Computed values

[MS-B86bl] MgHg₂Te₃ (Cc), (0 1 0) facet, 20.6 Å film: E_vac − E_CBM = 4.21 eV